Calculated properties

Q: What does r2SCAN+U give for CrB4O6N (P63mc)?
A: The largest atomic moment is 2.40 μB, the magnetisation is 0.00 T and the lead of parallel spins over the best other order is -7 meV per magnetic atom.

Q: What does Boltzmann equation in PET-MAD, on a structure that the potential relaxed and DFT didn't give for Na7BiMg2HgTeO12 (P2) (temperature: 300)?
A: The mean lattice thermal conductivity at 300 K by the Boltzmann equation in a learned potential is 1.82 W/(m K), the lattice thermal conductivity in its best direction at 300 K by the Boltzmann equation in a learned potential is 2.30 W/(m K), the lattice thermal conductivity in its worst direction at 300 K by the Boltzmann equation in a learned potential is 1.56 W/(m K), the ratio of the best direction's lattice thermal conductivity to the worst's at 300 K by the Boltzmann equation in a learned potential is 1.48, the mean lattice thermal conductivity with one isotope of each element at 300 K by the Boltzmann equation in a learned potential is 1.82 W/(m K) and the mean width of the phonons, as a share of their frequency, at 300 K by the Boltzmann equation in a learned potential is 3.11 %.

Q: What does r2SCAN give for tantalum nickel ruthenium boride (TaNiRuB2) (Imm2)?
A: The bulk modulus is 308 GPa.

Q: What does r2SCAN+U+rVV10 give for NiS2O6F2 (P-3) (remark: without scattering by spins)?
A: The lattice thermal conductivity along a at 300 K by the Boltzmann equation in r2SCAN+U is 3.53 W/(m K), the lattice thermal conductivity along b at 300 K by the Boltzmann equation in r2SCAN+U is 3.53 W/(m K), the lattice thermal conductivity along c at 300 K by the Boltzmann equation in r2SCAN+U is 0.92 W/(m K), the mean lattice thermal conductivity with one isotope of each element at 300 K by the Boltzmann equation in r2SCAN+U is 2.67 W/(m K) and the lattice thermal conductivity in its best direction at 300 K by the Boltzmann equation in r2SCAN+U is 3.53 W/(m K).

Q: What does HSE06 give for zinc molybdenum oxide (ZnMoO4) (C2/m)?
A: The computed band gap is 4.45 eV.
Experiment gives ZnMoO4 (wolframite, P2/c) a band gap of 3.22 eV.

Task: estimate the r2SCAN result for Zr4Ba4RbN8F (I4/mmm).
Answer: net moment 0.00 μB/atom

Q: What does r2SCAN+rVV10 give for potassium bismuth telluride (KBiTe2) (R-3m)?
A: The energy of formation is -0.73 eV/atom.

Q: What does r2SCAN with spin-orbit coupling give for Hg3CdTe4 (P-43m)?
A: The inversion energy by r2SCAN (negative if inverted) is -0.31 eV.

Task: estimate the r2SCAN+rVV10 result for the (0001) face of C40 TaSi2 (P6222).
Answer: surface energy 2.77 J/m2

Task: estimate the PBEsol result for zirconium cobalt antimonide (Zr5CoSb3) (P63/mcm).
Answer: energy of formation -0.75 eV/atom

Q: What does r2SCAN+U+rVV10 give for lead copper tungsten oxide (PbCu2WO6) (P1)?
A: The share of the heat-carrying phonons' scattering that is by four-phonon collisions at 300 K by the Boltzmann equation in r2SCAN+U is 17.6 % and the free path beyond which half of the heat is carried at 300 K by the Boltzmann equation in r2SCAN+U is 6.2 nm.

Q: What does r2SCAN give for MgGa2GeN4 (I-42m) (temperature: 300)?
A: The lattice thermal conductivity along c at 300 K by the Boltzmann equation in r2SCAN is 89.52 W/(m K) and the rise in the lattice thermal conductivity in r2SCAN at 300 K with one isotope of each element is 8.8 %.

Q: What does G0W0@r2SCAN, with spin-orbit coupling where it matters, averaged at 300 K, over all directions give for lithium tantalum niobium oxide (Li2TaNbO6) (R3)?
A: The mean electron mass by G0W0 is 1.70 mₑ.

Task: estimate the r2SCAN+rVV10 result for Cu2LiSi3P3S3 (P31).
Answer: bulk modulus 85 GPa

Q: What does HSE06+D3 give for cesium chloride (CsCl3) (R-3m)?
A: The volume is 31.0 Å³/atom.

Q: What does r2SCAN give for nickel palladium oxide (NiPdO3) (R-3)?
A: The largest atomic moment is 1.55 μB, the magnetisation is 0.00 T and the lead of parallel spins over the best other order is -15 meV per magnetic atom.

Task: estimate the r2SCAN+rVV10 result for HfPtBi (F-43m).
Answer: shear modulus 10 GPa and Young's modulus 29 GPa

Task: estimate the r2SCAN+rVV10 result for the (112) face of Mg2LiSbP (Cmcm).
Answer: surface energy 0.62 J/m2

Q: What does r2SCAN+rVV10 give for InPbBi (P63mc)?
A: The energy of formation is 0.02 eV/atom.

Task: estimate the r2SCANh result for Ti2VO6 (P42/m).
Answer: net moment 0.00 μB/atom

Task: estimate the r2SCAN+rVV10 result for intermetallic Mg2Ti6Zn (Fmmm).
Answer: density 4.19 g/cm³, cohesive energy 3.88 eV/atom and states at Fermi level 0.547 per eV per atom

Task: estimate the r2SCAN result for cobalt gallium arsenide (CoGaAs) (F-43m).
Answer: volume 14.7 Å³/atom

Q: What does r2SCAN give for Ta3B3N (Cmcm)?
A: The net moment is 0.00 μB/atom.

Q: What does HSE06+D3 give for intermetallic Na2Li2BaBi2 (R-3m)?
A: The net moment is 0.00 μB/atom.